1. Co2IrSi2 [P3m1]: GGA-PBEsol E_form -0.2 eV atom⁻¹
2. Ge3Si [P21/m], +1% biaxial strain in the (001) plane: GFN1-xTB (tight binding) volume per atom 24 Å³/atom
3. MnFe2CoNi [Fmm2]: vdW-DF2 (remark: doubtful: it includes the strain energy of another functional's geometry) E_form 0.1 eV atom⁻¹
4. SnHg3S4 [P-43m]: r2SCAN+SOC m_h* (harmonic average over directions) 0.922 m0